Computed values

Rb8Pd3PtGe4O16 (P-4, #81), (100)-oriented surface by r2SCAN (remark: perhaps lowered by a distortion) → γ_surf 0.53 J m-2